Relaxed structures from a DFT study of interstitial C near the interface of amorphous HfO2 on amorphous InGaZn4O7

They can include metastable forms and reference structures, such as a clean host or a free molecule. Learned potentials proposed many of the starting structures, and made any amorphous part.

A periodic cell (CGa11Hf40In11O157Zn44, charge +2), relaxed in HSE06:
264
Lattice="11 0 0 0 11 0 0 0 26.5684" pbc="T T T"
O 3.183 6.007 0.397
O 4.372 8.486 0.378
O 0.189 7.229 0.639
In 1.492 2.551 0.826
O 6.865 9.051 0.811
Zn 1.764 8.367 0.857
O 9.708 9.526 0.938
Zn 10.971 10.991 0.888
O 1.788 10.246 0.993
Zn 7.341 7.141 1.096
O 6.193 5.577 1.289
O 5.213 0.058 1.496
Zn 5.806 1.919 1.454
O 1.245 4.494 1.454
In 7.988 10.623 1.565
C 4.268 8.337 1.681
Zn 4.316 5.401 1.86
Zn 3.309 0.02 2.03
O 10.782 1.666 1.975
O 3.185 7.973 2.163
O 7.707 1.538 2.31
Zn 10.086 7.977 2.258
O 2.58 1.821 2.463
O 5.131 3.498 2.48
Zn 5.75 9.192 2.566
O 8.84 4.168 2.713
Zn 6.868 4.432 2.718
Ga 9.242 2.416 2.779
O 8.38 7.269 2.798
Zn 1.411 5.213 3.183
O 3.388 5.513 3.635
O 7.116 10.015 3.594
Zn 0.921 1.827 3.677
O 0.063 6.509 3.703
In 3.629 3.156 3.808
O 3.94 10.522 3.91
O 10.29 9.172 3.971
In 8.978 5.738 4.155
Zn 5.716 0.225 4.367
O 1.654 3.535 4.401
O 9.93 1.868 4.488
O 7.025 4.87 4.633
Zn 8.246 8.782 4.609
O 2.196 8.275 4.708
Ga 0.389 7.931 4.83
Zn 10.163 10.949 4.776
O 4.993 2.07 4.995
Ga 3.389 6.806 4.991
O 1.28 0.299 5.079
Ga 2.751 10.001 5.155
Zn 6.345 3.353 5.535
O 4.995 7.392 5.617
O 8.223 7.192 5.7
Zn 0.941 4.628 5.904
O 9.972 4.944 5.873
Zn 9.522 3.038 6.109
Zn 6.461 6.148 6.089
O 8.874 10.345 6.102
O 5.997 10.834 6.326
O 2.336 5.969 6.361
Ga 1.174 1.337 6.644
O 0.051 7.865 6.625
O 7.739 2.382 6.717
Zn 4.655 1.263 6.764
Zn 5.308 8.963 6.77
Ga 7.659 0.469 6.931
O 0.426 2.974 6.925
O 5.322 4.511 6.9
O 3.361 9.614 6.868
O 2.832 1.174 7.405
In 9.402 6.548 7.359
Zn 10.19 9.541 7.422
Zn 3.689 5.199 7.642
O 0.059 0.304 7.681
Zn 1.78 7.495 7.78
O 7.61 5.493 8.004
O 6.286 8.293 8.343
In 6.554 3.646 8.448
O 5.23 2.003 8.482
Ga 2.658 10.447 8.464
O 7.664 0.224 8.732
Zn 0.617 3.876 8.735
O 10.743 5.619 8.717
O 9.357 8.367 8.767
O 1.393 9.116 8.816
O 3.404 6.87 8.875
O 2.581 4.123 8.96
Zn 3.301 2.323 9.217
Ga 0.226 0.914 9.427
Zn 4.603 8.318 9.496
Zn 5.723 0.523 9.623
In 6.738 6.445 9.632
O 4.171 10.224 9.604
O 2.024 0.75 9.811
O 10.669 2.582 9.807
In 7.678 9.326 9.815
O 5.326 4.895 10.015
In 10.917 8.964 10.349
Zn 8.254 1.342 10.426
O 7.356 3.116 10.401
O 10.082 10.885 10.37
In 3.289 5.501 10.516
Ga 10.294 5.933 10.46
O 8.446 6.114 10.866
O 6.083 7.999 10.853
O 4.071 2.07 11.032
O 0.539 7.137 11.051
O 6.903 10.982 11.086
Zn 5.565 3.333 11.372
O 8.939 8.872 11.496
In 3.324 10.972 11.538
Zn 8.442 4.261 11.625
O 10.445 4.559 11.694
Zn 10.767 2.623 11.77
O 1.573 9.818 11.922
O 3.715 6.987 11.988
O 2.313 4.603 12.128
Zn 2.052 7.974 12.178
O 9.078 1.607 12.287
Zn 9.406 10.633 12.252
Zn 2.756 2.655 12.414
Zn 8.317 7.386 12.554
Ga 5.172 7.963 12.584
O 4.722 9.75 12.584
Zn 6.379 10.792 12.945
O 1.021 1.832 12.971
Zn 0.546 5.459 13.091
O 5.146 4.012 13.163
O 3.725 0.943 13.447
O 6.553 7.03 13.408
O 8.19 4.107 13.546
Zn 3.481 5.051 13.684
Zn 1.045 10.864 13.704
O 6.55 1.621 13.781
O 1.406 7.128 13.782
Ga 8.276 2.282 13.861
O 9.578 6.661 13.876
O 10.209 9.974 13.875
Zn 6.502 5.088 13.958
Zn 10.762 8.128 14.346
O 7.181 9.594 14.281
O 2.953 3.178 14.421
O 10.928 4.269 14.638
Zn 4.083 10.262 14.606
Hf 4.815 2.22 14.681
O 4.528 8.196 14.704
O 2.197 9.725 14.892
Hf 1.121 2.68 14.98
O 9.32 1.534 15.173
Hf 9.291 5.271 15.354
Hf 2.592 7.717 15.427
Hf 8.754 10.328 15.374
O 3.103 5.757 15.452
Hf 6.518 7.847 15.523
O 0.983 0.851 15.606
O 7.279 5.898 15.598
O 4.785 0.68 16.014
O 5.098 3.766 16.024
O 8.489 8.348 16.11
O 8.208 3.769 16.223
O 0.665 7.958 16.174
O 7.555 0.464 16.548
O 10.264 10.003 16.623
O 1.82 3.301 16.8
Hf 1.327 10.275 16.869
O 5.408 6.581 17.01
O 5.887 9.105 17.006
Hf 3.386 4.601 17.105
O 9.845 6.043 17.14
Hf 8.751 2.073 17.207
O 2.927 8.767 17.193
Hf 6.601 4.714 17.352
Hf 10.103 8.06 17.461
Hf 5.87 0.065 17.661
O 10.258 3.505 18.039
O 1.966 0.691 18.087
Hf 4.501 7.931 18.189
O 10.165 1.037 18.295
O 7.256 2.847 18.312
O 2.997 6.216 18.293
Hf 0.922 2.292 18.5
O 4.893 4.256 18.476
O 7.683 5.78 18.716
O 0.332 9.421 18.666
O 8.766 8.681 18.925
O 7.516 0.27 19.017
O 4.744 9.882 18.968
Hf 9.539 5.078 19.148
O 5.111 1.479 19.205
O 2.339 3.789 19.182
O 0.366 6.912 19.379
Hf 9.396 10.613 19.575
O 5.683 7.46 19.849
Hf 4.201 3.207 20.048
Hf 1.9 5.696 20.018
Hf 7.225 1.978 20.288
Hf 7.691 7.731 20.313
O 8.661 3.624 20.358
Hf 1.087 8.758 20.376
O 0.653 1.975 20.513
O 2.82 7.576 20.588
O 2.424 10.293 20.641
Hf 4.376 10.97 20.556
O 10.955 4.674 20.69
O 9.002 1.124 20.845
O 9.013 6.411 20.875
O 5.909 3.412 21.074
O 10.913 10.331 21.083
O 3.358 1.661 21.187
O 3.576 4.963 21.159
O 8.398 9.522 21.319
O 6.187 0.521 21.431
Hf 10.037 2.735 21.532
Hf 4.711 7.433 21.669
Hf 1.613 0.727 21.863
O 4.76 9.468 21.907
O 10.975 7.992 22.13
O 6.751 8.011 22.2
O 1.427 5.973 22.268
Hf 10.273 5.887 22.353
O 7.866 2.56 22.644
O 5.746 5.913 22.628
Hf 6.632 10.067 22.718
O 1.726 3.208 22.875
Hf 6.538 4.098 22.904
Hf 9.95 9.913 22.891
O 10.85 1.143 22.953
Hf 2.938 4.634 23.05
O 1.622 9.726 23.135
O 10.32 3.964 23.152
O 8.32 5.552 23.382
O 3.606 7.387 23.377
Hf 1.56 7.696 23.51
O 4.627 3.49 23.594
O 8.319 10.92 23.555
O 2.387 1.012 23.838
O 8.849 8.354 23.88
Hf 7.164 7.099 24.09
O 5.778 0.625 24.241
Hf 0.533 2.51 24.448
Hf 7.789 1.579 24.579
O 0.005 6.765 24.583
O 6.022 8.893 24.568
O 2.426 5.766 24.681
Hf 4.075 1.925 24.837
Zn 9.142 4.219 24.823
O 7.187 3.632 24.897
O 10.802 9.724 24.859
O 9.547 2.18 25.078
Hf 1.866 10.489 25.111
O 5.674 6.144 25.227
Hf 3.955 7.058 25.422
O 2.223 8.394 25.404
O 2.421 3.021 25.561
O 10.989 4.154 25.684
Hf 9.855 8.123 25.664
O 3.758 0.023 25.754
O 8.258 6.948 25.935
O 0.785 1.049 25.977
Hf 5.688 10.288 26.038
Zn 5.994 4.434 26.225
O 7.348 0.462 26.28
Hf 1.158 5.589 26.312
O 5.128 2.657 26.355

A periodic cell (CGa11Hf40In11O157Zn44, charge +2), relaxed in HSE06:
264
Lattice="11 0 0 0 11 0 0 0 26.5684" pbc="T T T"
O 4.834 8.482 0.241
O 6.857 9.116 0.372
O 10.976 7.168 0.593
O 2.937 6.553 0.682
C 6.017 8.212 0.715
In 1.468 2.402 0.902
O 9.57 9.517 0.931
Zn 0.121 10.701 1.102
Zn 5.561 1.812 1.183
Zn 7.327 6.692 1.194
O 1.303 4.4 1.446
O 6.087 5.189 1.37
O 5.246 10.94 1.363
O 1.885 9.909 1.547
In 7.8 10.548 1.65
Zn 2.647 8.227 1.688
Zn 4.428 5.934 1.984
O 10.879 1.468 2.121
Zn 3.458 10.923 2.147
Zn 10.084 7.923 2.208
O 2.71 1.745 2.465
O 5.538 2.826 2.738
Zn 6.957 4.085 2.745
O 8.474 7.006 2.696
O 8.925 3.925 2.783
O 7.874 1.131 2.929
O 4.067 7.635 2.917
Ga 9.358 2.191 3.002
Zn 1.479 5.038 3.209
O 7.023 9.688 3.542
O 3.501 5.248 3.611
Zn 5.388 8.755 3.637
Zn 1.089 1.728 3.738
O 0.181 6.406 3.706
In 3.788 3.11 3.759
O 10.283 9.09 3.95
O 4.186 10.429 4.021
In 9.061 5.611 4.133
Zn 6.033 0.473 4.188
O 1.766 3.432 4.438
O 7.08 4.836 4.6
O 2.208 8.318 4.629
O 10.148 1.8 4.684
Ga 3.51 6.849 4.702
Zn 8.319 8.799 4.707
Ga 0.432 7.87 4.791
Zn 10.272 10.865 4.795
O 1.41 0.235 5.12
O 5.028 2.081 5.133
Ga 2.848 9.975 5.184
O 5.143 7.528 5.418
Zn 6.4 3.358 5.569
O 8.302 7.138 5.683
Zn 1.084 4.63 5.886
O 10.081 4.918 5.88
Zn 6.536 6.162 6.01
O 8.943 10.29 6.11
Zn 9.648 3.026 6.209
O 2.495 6.039 6.208
O 6.125 10.837 6.246
Ga 1.251 1.345 6.642
O 0.137 7.854 6.599
O 7.834 2.386 6.747
Zn 4.75 1.185 6.791
Zn 5.42 9.008 6.752
Ga 7.754 0.469 6.927
O 5.435 4.623 6.907
O 3.405 9.482 6.904
O 0.579 3.005 6.969
In 9.492 6.525 7.347
O 2.908 1.091 7.41
Zn 10.319 9.526 7.437
Zn 3.742 5.252 7.565
Zn 1.98 7.634 7.609
O 0.073 0.356 7.662
O 7.731 5.472 8.06
O 6.352 8.301 8.316
In 6.623 3.665 8.448
O 5.286 2.025 8.487
Ga 2.704 10.456 8.479
O 7.707 0.232 8.731
O 10.765 5.594 8.745
Zn 0.693 3.897 8.761
O 3.465 6.905 8.832
O 9.42 8.371 8.762
O 1.402 9.157 8.77
O 2.665 4.152 8.917
Zn 3.359 2.343 9.199
Ga 0.259 0.935 9.418
Zn 4.661 8.342 9.451
Zn 5.763 0.553 9.645
In 6.793 6.455 9.614
O 4.214 10.242 9.607
O 2.058 0.779 9.816
O 10.709 2.602 9.814
In 7.736 9.341 9.791
O 5.374 4.92 10.026
In 10.954 8.972 10.338
Zn 8.291 1.358 10.42
O 7.386 3.124 10.417
O 10.118 10.9 10.364
In 3.331 5.527 10.474
Ga 10.313 5.944 10.467
O 6.115 8.015 10.823
O 8.469 6.136 10.893
O 4.099 2.088 11.031
O 0.557 7.15 11.06
O 6.943 10.99 11.089
Zn 5.588 3.359 11.369
O 8.962 8.885 11.489
In 3.333 10.995 11.533
Zn 8.458 4.282 11.633
O 10.458 4.573 11.714
Zn 10.784 2.639 11.769
O 1.588 9.829 11.913
O 3.729 6.993 11.982
O 2.337 4.624 12.094
Zn 2.069 7.983 12.17
Zn 9.413 10.647 12.237
O 9.096 1.624 12.291
Zn 2.769 2.683 12.4
Zn 8.319 7.406 12.548
Ga 5.193 7.983 12.526
O 4.725 9.761 12.572
Zn 6.375 10.812 12.935
O 1.038 1.853 12.973
Zn 0.556 5.477 13.091
O 5.151 4.028 13.167
O 3.733 0.959 13.446
O 6.541 7.061 13.402
O 8.188 4.129 13.557
Zn 3.487 5.085 13.659
Zn 1.035 10.889 13.693
O 6.547 1.638 13.776
Ga 8.271 2.3 13.848
O 1.393 7.151 13.773
O 9.557 6.686 13.89
O 10.194 10.003 13.877
Zn 6.497 5.117 13.954
Zn 10.744 8.155 14.332
O 7.154 9.616 14.285
O 2.957 3.205 14.421
O 10.924 4.293 14.649
Zn 4.065 10.277 14.601
Hf 4.813 2.245 14.677
O 4.499 8.232 14.731
O 2.168 9.752 14.888
Hf 1.124 2.708 14.979
O 9.289 1.56 15.184
Hf 9.272 5.288 15.351
O 3.091 5.78 15.434
Hf 2.564 7.741 15.418
Hf 8.728 10.355 15.371
Hf 6.49 7.876 15.512
O 0.957 0.883 15.605
O 7.252 5.929 15.601
O 4.759 0.708 16.014
O 5.099 3.794 16.033
O 8.456 8.378 16.11
O 8.174 3.805 16.239
O 0.628 7.973 16.162
O 7.523 0.484 16.553
O 10.231 10.03 16.622
O 1.806 3.328 16.809
Hf 1.289 10.3 16.864
O 5.364 6.585 17.013
O 5.857 9.117 17.012
Hf 3.366 4.635 17.095
O 9.794 6.057 17.148
Hf 8.713 2.099 17.204
O 2.877 8.794 17.191
Hf 6.561 4.743 17.351
Hf 10.068 8.074 17.453
Hf 5.829 0.079 17.658
O 10.227 3.532 18.046
O 1.911 0.717 18.09
Hf 4.448 7.952 18.171
O 10.112 1.061 18.304
O 7.21 2.872 18.31
O 2.934 6.231 18.282
Hf 0.88 2.324 18.505
O 4.852 4.274 18.488
O 0.286 9.429 18.655
O 7.646 5.86 18.76
O 8.719 8.682 18.921
O 7.454 0.282 19.015
O 4.713 9.894 18.971
O 5.057 1.505 19.217
O 2.288 3.806 19.214
Hf 9.527 5.104 19.169
O 0.293 6.909 19.36
Hf 9.332 10.625 19.559
O 5.577 7.406 19.824
Hf 1.847 5.716 20.02
Hf 4.143 3.239 20.071
Hf 7.619 7.625 20.214
Hf 7.16 1.993 20.272
O 8.607 3.644 20.353
Hf 1.024 8.773 20.369
O 0.584 2.019 20.522
O 2.739 7.598 20.581
O 2.362 10.312 20.572
Hf 4.317 10.984 20.553
O 10.918 4.693 20.714
O 8.928 1.131 20.842
O 8.975 6.403 20.899
O 5.862 3.425 21.093
O 3.545 5.045 21.149
O 10.839 10.357 21.06
O 3.286 1.676 21.189
O 8.345 9.524 21.315
O 6.129 0.528 21.425
Hf 9.951 2.744 21.553
Hf 4.647 7.415 21.65
Hf 1.521 0.719 21.805
O 4.705 9.444 21.878
O 6.707 7.949 22.1
O 10.878 8.022 22.108
O 1.349 6.024 22.317
Hf 10.218 5.893 22.4
Hf 6.66 9.993 22.589
O 7.855 2.58 22.662
O 5.677 5.924 22.688
Hf 6.509 4.113 22.914
Hf 9.868 9.89 22.868
O 10.792 1.176 22.955
O 1.562 9.761 23.002
O 1.76 3.365 23.055
Hf 2.951 4.827 23.097
O 10.27 3.963 23.175
O 3.468 7.199 23.344
O 8.232 5.539 23.389
Hf 1.442 7.773 23.508
O 4.579 3.588 23.6
O 8.235 10.901 23.591
O 2.274 1.033 23.763
O 8.75 8.335 23.875
Hf 7.078 7.106 24.082
O 5.672 0.839 24.261
O 5.998 9.017 24.404
Hf 0.462 2.557 24.484
O 10.948 6.767 24.54
Hf 7.764 1.606 24.582
Hf 3.887 2.025 24.727
O 10.815 9.579 24.761
O 7.114 3.628 24.917
Zn 9.065 4.268 24.882
O 2.454 5.662 24.944
Hf 1.786 10.491 24.988
O 9.51 2.179 25.122
O 5.563 6.205 25.282
O 2.334 8.529 25.271
Hf 3.817 7.118 25.457
O 2.23 2.911 25.624
O 3.617 0.099 25.723
O 10.867 4.209 25.714
Hf 9.772 8.081 25.705
Hf 5.552 10.496 25.83
O 8.173 6.865 25.928
O 0.747 0.839 26.105
Zn 5.829 4.415 26.165
O 4.817 2.77 26.316
O 7.221 0.65 26.392
Hf 1.029 5.616 26.437

A periodic cell (CGa11Hf40In11O157Zn44, charge +3, net moment 1 μB), relaxed in HSE06:
264
Lattice="11 0 0 0 11 0 0 0 26.5684" pbc="T T T"
O 3.187 5.987 0.387
O 4.375 8.473 0.371
O 0.188 7.217 0.627
In 1.503 2.545 0.82
O 6.863 9.048 0.815
Zn 1.761 8.357 0.856
O 9.711 9.517 0.936
Zn 10.971 10.986 0.887
O 1.79 10.237 0.977
Zn 7.336 7.141 1.102
O 6.194 5.572 1.287
O 1.246 4.486 1.448
O 5.211 0.051 1.49
Zn 5.808 1.911 1.461
In 7.99 10.617 1.565
C 4.266 8.329 1.674
Zn 4.317 5.39 1.856
Zn 3.309 0.012 2.026
O 10.784 1.662 1.97
O 3.184 7.958 2.152
O 7.713 1.535 2.295
Zn 10.083 7.969 2.256
O 2.584 1.812 2.455
O 5.132 3.49 2.48
Zn 5.733 9.206 2.565
O 8.834 4.166 2.714
Zn 6.864 4.427 2.72
Ga 9.243 2.414 2.771
O 8.374 7.271 2.807
Zn 1.405 5.205 3.178
O 3.385 5.501 3.622
O 7.102 10.018 3.599
Zn 0.92 1.816 3.666
O 0.053 6.499 3.702
In 3.626 3.149 3.804
O 3.934 10.51 3.911
O 10.279 9.164 3.97
In 8.97 5.73 4.157
Zn 5.7 0.202 4.401
O 1.649 3.522 4.394
O 9.921 1.865 4.484
O 7.014 4.872 4.637
Zn 8.225 8.757 4.579
O 2.187 8.263 4.689
Ga 0.38 7.923 4.828
Zn 10.14 10.945 4.755
O 4.989 2.064 4.999
Ga 3.383 6.796 4.975
O 1.272 0.29 5.064
Ga 2.736 9.988 5.146
Zn 6.337 3.353 5.535
O 4.976 7.383 5.638
O 8.215 7.189 5.704
Zn 0.927 4.617 5.888
O 9.957 4.933 5.879
Zn 9.509 3.025 6.104
Zn 6.448 6.146 6.093
O 8.845 10.357 6.087
O 2.317 5.957 6.329
O 5.956 10.822 6.366
Ga 1.169 1.328 6.624
O 0.051 7.877 6.629
O 7.721 2.382 6.726
Zn 4.654 1.293 6.777
Zn 5.249 8.927 6.845
Ga 7.631 0.467 6.926
O 0.42 2.962 6.923
O 5.303 4.493 6.911
O 3.297 9.565 6.874
O 2.829 1.161 7.392
In 9.389 6.538 7.355
Zn 10.143 9.543 7.378
Zn 3.665 5.21 7.616
O 0.067 0.28 7.666
Zn 1.822 7.565 7.721
O 7.573 5.524 8.025
O 6.207 8.298 8.436
O 5.204 2.027 8.52
In 6.545 3.671 8.457
Ga 2.643 10.456 8.452
O 7.642 0.228 8.73
Zn 0.595 3.879 8.721
O 10.697 5.604 8.722
O 9.32 8.382 8.749
O 3.402 6.873 8.796
O 1.409 9.12 8.863
O 2.557 4.139 8.993
Zn 3.291 2.345 9.208
Ga 0.201 0.92 9.398
Zn 5.729 0.506 9.59
O 4.151 10.246 9.62
In 6.711 6.495 9.66
Zn 4.523 8.305 9.694
O 2.004 0.791 9.79
O 10.623 2.582 9.787
In 7.658 9.346 9.838
O 5.309 4.942 10.077
In 10.851 8.949 10.282
Zn 8.254 1.356 10.417
O 7.334 3.127 10.415
O 10.062 10.898 10.352
In 3.271 5.59 10.479
Ga 10.278 5.933 10.461
O 8.434 6.115 10.88
O 0.508 7.155 11.05
O 6.185 8.084 10.959
O 6.897 0.02 11.087
O 4.011 2.099 11.089
Zn 5.543 3.359 11.378
In 3.258 0.009 11.475
O 8.96 8.885 11.5
Zn 8.443 4.265 11.617
O 3.726 7.386 11.603
Zn 10.73 2.615 11.745
O 10.472 4.561 11.693
O 1.541 9.906 11.962
Zn 1.99 8.042 12.14
O 2.404 4.762 12.188
Zn 9.458 10.637 12.247
O 9.079 1.6 12.298
Zn 2.651 2.798 12.283
Zn 8.297 7.402 12.54
Ga 5.152 8.072 12.633
O 4.699 9.933 12.676
O 1.038 1.873 12.925
Zn 6.458 10.817 12.945
Zn 0.529 5.499 13.094
O 5.188 4.003 13.214
O 6.532 7.045 13.418
O 3.689 0.894 13.518
O 8.222 4.108 13.544
Zn 1.056 10.824 13.722
O 6.581 1.626 13.815
Zn 3.526 4.929 13.807
O 1.439 7.155 13.751
Ga 8.315 2.288 13.88
Zn 6.552 5.119 13.934
O 9.584 6.649 13.867
O 10.209 9.963 13.889
O 3.003 2.986 14.326
Zn 10.754 8.117 14.346
O 7.188 9.589 14.284
O 10.962 4.264 14.633
O 4.513 8.147 14.617
Hf 4.907 2.259 14.756
Zn 4.13 10.195 14.759
O 2.226 9.699 14.925
Hf 1.113 2.638 14.964
O 9.367 1.544 15.188
Hf 9.312 5.253 15.352
Hf 2.573 7.675 15.432
Hf 8.769 10.314 15.388
O 3.064 5.697 15.482
Hf 6.549 7.831 15.52
O 0.983 0.809 15.564
O 7.301 5.89 15.604
O 4.81 0.666 16.012
O 5.089 3.763 16.056
O 8.49 8.338 16.118
O 8.212 3.756 16.219
O 0.664 7.91 16.161
O 7.57 0.474 16.539
O 10.282 9.97 16.625
O 1.862 3.26 16.746
Hf 1.341 10.253 16.875
O 5.414 6.586 16.994
O 5.859 9.116 16.956
O 9.85 6.026 17.135
Hf 8.766 2.072 17.227
Hf 3.377 4.599 17.191
O 2.941 8.749 17.184
Hf 6.632 4.725 17.378
Hf 10.122 8.034 17.485
Hf 5.899 0.066 17.685
O 10.284 3.501 18.036
O 1.987 0.685 18.055
Hf 4.518 7.929 18.187
O 10.194 1.022 18.282
O 7.275 2.862 18.325
O 3.006 6.237 18.319
Hf 0.937 2.28 18.49
O 4.921 4.268 18.499
O 7.707 5.791 18.719
O 0.362 9.399 18.663
O 8.775 8.679 18.923
O 7.542 0.288 19.009
O 4.78 9.873 18.97
O 2.362 3.804 19.128
O 5.119 1.475 19.193
Hf 9.573 5.086 19.158
O 0.343 6.884 19.346
Hf 9.412 10.608 19.582
O 5.691 7.456 19.848
Hf 1.885 5.691 20.048
Hf 4.218 3.202 20.066
Hf 7.25 1.989 20.314
Hf 7.704 7.729 20.324
O 8.693 3.63 20.362
Hf 1.101 8.764 20.389
O 0.686 1.971 20.494
O 2.806 7.564 20.618
O 2.437 10.295 20.633
Hf 4.391 10.968 20.557
O 10.984 4.667 20.691
O 9.032 1.132 20.838
O 9.025 6.406 20.888
O 5.921 3.419 21.073
O 10.927 10.333 21.079
O 3.378 1.659 21.189
O 3.555 4.924 21.166
O 8.412 9.523 21.309
O 6.202 0.518 21.421
Hf 10.077 2.74 21.526
Hf 4.721 7.435 21.677
Hf 1.629 0.726 21.875
O 4.767 9.472 21.906
O 10.989 7.987 22.117
O 6.76 8.015 22.2
O 1.427 5.956 22.273
Hf 10.266 5.893 22.388
O 7.851 2.552 22.63
O 5.752 5.912 22.612
Hf 6.638 10.069 22.724
O 1.704 3.173 22.85
O 10.857 1.138 22.944
Hf 6.541 4.101 22.916
Hf 9.964 9.91 22.893
Hf 2.919 4.597 23.059
O 1.62 9.723 23.128
O 10.316 3.963 23.152
O 8.318 5.546 23.394
O 3.619 7.394 23.381
Hf 1.574 7.689 23.503
O 8.329 10.916 23.548
O 4.625 3.482 23.588
O 2.398 1 23.839
O 8.864 8.344 23.868
Hf 7.169 7.104 24.097
O 5.783 0.618 24.231
Hf 0.527 2.498 24.452
Hf 7.79 1.57 24.576
O 0 6.756 24.558
O 6.035 8.892 24.565
O 2.425 5.762 24.67
Hf 4.085 1.913 24.84
Zn 9.142 4.209 24.834
O 7.191 3.621 24.899
O 10.805 9.725 24.859
O 9.549 2.168 25.073
Hf 1.873 10.48 25.117
O 5.68 6.13 25.216
Hf 3.96 7.043 25.422
O 2.22 8.381 25.401
O 2.421 3.026 25.539
O 10.986 4.148 25.678
Hf 9.863 8.119 25.661
O 3.765 0.015 25.753
O 8.257 6.96 25.937
O 0.793 1.045 25.976
Hf 5.693 10.278 26.042
Zn 5.998 4.426 26.23
O 7.353 0.451 26.272
Hf 1.163 5.577 26.308
O 5.131 2.648 26.356
